Q: What does transition-state theory on optB88-vdW//r2SCAN+rVV10 (no better than guessing on published processes) give for the initial uptake of bis(cyclopentadienyl)ruthenium after the inhibitor (dimethylamino)trimethylsilane (100 Pa; a layer with a one-molecule gap in each cell wherever it stays, which leaves SiOCH with none) on Cu(111) (bare) versus SiOCH, represented by methylated amorphous SiO₂ with 2.8 Si–CH₃ and 1.4 OH per nm² (precursor gas at 10 Pa) (remark: r2SCAN+rVV10 missed its lab check on sticking probabilities; first steps on ideal surfaces, not a film's selectivity; one patch of a glass that a learned potential made; the slab may have a lower form; this approach missed its lab check on selectivity; uptake on Cu(111) may be too high; uptake on SiOCH may be too low)?
A: The lg of the substrate-to-substrate uptake rate ratio, Cu(111) divided by SiOCH, T = 150 °C is 11.2, the lg of the substrate-to-substrate uptake rate ratio, Cu(111) divided by SiOCH, T = 250 °C is 8.3 and the lg of the substrate-to-substrate uptake rate ratio, Cu(111) divided by SiOCH, T = 350 °C is 6.5.